1. Ga dangling bond (backed by three N) with added OH near the interface of SiO2 on GaN(1-100), 0.6 Å into the GaN from interface 1: r²SCAN (remark: one site in one model; the passivant also bonds to other atoms; its depth differs with its charge; this method missed its lab check) O-H bond length, charge state 0 0.985 Å, harmonic O-H bond-stretching frequency, q = 0 3378 1/cm, anharmonic O-H stretch vibration wavenumber, q = 0 3114 1/cm, harmonic ω(O-D) at charge state 0 2459 1/cm, ν$_{anh}$(O-D), charge 0 2320 1/cm
2. a Si vacancy with added 4 H near the interface of Si4O5N2 on Si(001), 1.0 Å into the Si from interface 1: r²SCAN (remark: one site in one model; this method missed its lab check) O-H bond length, charge state 0 0.978 Å, harmonic O-H bond-stretching frequency, q = 0 3408 1/cm, anharmonic O-H stretch vibration wavenumber, q = 0 3100 1/cm, harmonic ω(O-D) at charge state 0 2481 1/cm, ν$_{anh}$(O-D), charge 0 2319 1/cm